Simulation summary

crystal, space group, system, method, computed band gap Eg [eV]
SiGe3C4, P-43m, -1.5% biaxial strain in the (111) plane, HSE06@PBE, 2.46
WCoPtNi, Pmmm, under biaxial strain of +1.6% in the (001) plane, GGA-PBE, 0.00